Cd3Hg3S3TeSe2 (#157) by LDA (remark: doubtful: it includes the strain energy of another functional's geometry) -> ΔE_mix vs. P3m1 CdHgSSe and P3m1 CdHgSTe -1.695 meV per atom